Formula & Symmetry & System & Method & Remark & net magnetic moment μ [Bohr magnetons per atom] \\
\hline
Pb₂TaRuO₆ (11-20) surface & R-3 & slab thickness = 5.6 Å & r2SCAN meta-GGA & - & 0.10 \\
KMnF₃ & - & thin (100)-oriented layer, approximately 9 Å thick & DFT (PBEsol) & not the ground state & 1.00 \\
FeCuO3 & R-3 & (0001) surface, 18.2 Å film & r2SCAN meta-GGA & not the ground state & 0.60 \\
FeCu₂Co₂Pt₄ & Cm & - & r2SCAN meta-GGA & - & 0.94 \\
Co₃NiAl₃ (11-20) surface & R3m & slab thickness = 5.3 Å & DFT (PBEsol) & - & 0.60 \\
UV2O6 & P-31m & (11-20) surface, 7.4 Å film & HSE06 hybrid DFT & - & 0.44 \\
Ba₂TbNbO₆ & I4/m & - & r2SCAN meta-GGA & - & 0.60 \\
FeTa₂O₆ (010) surface & C2/m & slab thickness = 7.5 Å & r2SCAN+rVV10 & - & 0.44 \\